Calculated properties

compound & symmetry & experiment & functional & result \\
\hline
Ti5Hf2N7 & Immm & - & DFT (PBEsol) & lattice constant a 3.041 Å; lattice constant b 4.312 Å; lattice constant c 21.24 Å; density 8.279 g/cm³; mean distance to the nearest neighbour 2.122 Å; shortest distance from Hf to its first shell of neighbours 2.156 Å \\
half-Heusler CuMgSb & - & a = 6.152 Å (cubic fluorite-like) & DFT (PBEsol) & lattice constant a 6.166 Å; density 5.938 g/cm³; mean distance to the nearest neighbour 2.670 Å; shortest distance from Mg to its first shell of neighbours 2.670 Å; longest distance from Mg to its first shell of neighbours 2.670 Å \\
TaZrC2 & R-3m & - & DFT (PBEsol) & lattice constant a 3.211 Å; lattice constant c 15.81 Å; density 10.45 g/cm³; mean distance to the nearest neighbour 2.254 Å \\
Sr3GeSe & P3m1 & - & DFT (PBEsol) & lattice constant a 4.917 Å; lattice constant c 8.022 Å; density 4.097 g/cm³; mean distance to the nearest neighbour 3.101 Å \\